{"compound": "Tl2CoGeO6", "space_group": "R3", "method": "r2SCAN+U", "volume per atom [Å^3/atom]": 11.5}
{"compound": "In2SnSe3", "space_group": "P21/m", "method": "r2SCAN+rVV10 shifted to the HSE06 gap", "n(589 nm) at 21° from the a axis": 3.20, "n(589 nm) at 26° from c": 3.98, "refractive index along the b axis at 589 nm": 4.08}